First-principles data

crystal, symmetry, system, functional, result
HfPd2In, P4/mmm, "(110) surface, 4.7 Å film", r2SCAN, surface energy per unit area 1.17 J/m²
Ag2CO3, P-6, "In substituting for C (site 3 of 3), 1 in 6", r2SCAN, cell length a 9.285 Å; lattice constant c 3.233 Å; average of the 3 shortest interatomic distances from the doping site 1.987 Å; relative change in volume per atom 3.651 %